Simulation summary

[r2SCAN] gittinsite (CaZrSi₂O₇), neutral silicon vacancy defect, Si-rich regime: change in total magnetic moment = 0.0 μ_B
[r²SCAN+U] TiV2O4 (Fd-3m), neutral O vacancy, O-rich: change in total magnetic moment = 0.0 μ_B
[r2SCAN] Sc₂O₂(SeO₃) (P2₁/c, No. 14), neutral selenium vacancy defect, Se-rich regime: change in total magnetic moment = 0.0 μ_B
[r2SCAN] CaGa2S4 (Cccm), neutral Ca vacancy, Ca-rich: change in total magnetic moment = 0.0 μ_B